DFT results

α-cristobalite SiO₂(101) with single silanols (one OH per surface Si) at 4.9 per nm², reaction O-Ni(acac)* + H2O → O-Ni(OH)* + Hacac (co-reactant's ligand exchange; following O-H* + Ni(acac)2 → O-Ni(acac)* + Hacac; the grafted Ni is bonded to one O and one OH of the surface), surface supercell of 1.63 nm²
functional: r2SCAN+rVV10
interatomic distance of the newly created Ni-O bond in the reaction product: 1.82 Å
interatomic distance of the newly created H-O bond in the reaction product: 1.01 Å